First-principles data

Crystal	Symmetry	Case	Theory	Result
Sr₄Sn₄O₁₁ (strontium tin oxide)	P1, No. 1	-	r²SCAN	square of the largest thickness-shear coupling factor k 16.7 %; thin-film piezo coefficient e31f (max.) 2.14 C m⁻²; (e_31,f²/ε)_max 18.4 GPa
AlWO₄ (aluminum tungsten oxide)	Cmmm, No. 65	T = 300 K	r²SCAN+U	median heat-carrier MFP 68 nm; median v_g of heat-carrying phonons 4.0 km s⁻¹; τ_median of heat-conducting phonons 15 ps
ordered CuGa₀.₅Al₀.₅Se₂	I4̄, No. 82	-	HSE06 with spin–orbit coupling	Seebeck coefficient S_a of the undoped material at 900 K -681 uV/K; Seebeck coefficient along c at zero doping and T = 900 K -639 uV/K
alpha-P₃N₅	C2/c, No. 15	-	r²SCAN	P rms displacement from equilibrium along a, ⟨u_a²⟩^(1/2), at 298 K 0.054 Å; b-axis RMS displacement of P at 298 K 0.063 Å; rms displacement of P along c at 298 K 0.056 Å; N rms displacement from equilibrium along a, ⟨u_a²⟩^(1/2), at 298 K 0.084 Å; b-axis RMS displacement of N at 298 K 0.096 Å; rms displacement of N along c at 298 K 0.090 Å